Computed values

r2SCAN predicts that monoclinic Pt2Pd2Sn (space group C2/m) has a minimum distance between any two atoms of 2.760 Å.
r2SCAN predicts that monoclinic Tl3SeF (space group P21/m) has a minimum distance between any two atoms of 2.403 Å.
r2SCAN predicts that monoclinic Ti4Ta2C5 (space group C2/m) has a minimum distance between any two atoms of 2.067 Å.
r2SCAN predicts that monoclinic BaSbAs (space group P21/m) has a minimum distance between any two atoms of 2.526 Å.
r2SCAN gives Ba4PtAg2 (space group C2/m) a minimum distance between any two atoms of 2.872 Å.